Computed values

Formula & Symmetry & Functional & Mean electron mass [electron masses] \\
\hline
K$_{2}$SrTa$_{2}$O$_{7}$ & #139 & HSE06 & 0.44 \\